MgFe2Rh3 (P4/mmm) was studied in r2SCAN, where its real part of the relative permittivity at 633 nm equals 6.9 and its imaginary part of the dielectric function at 633 nm equals 34.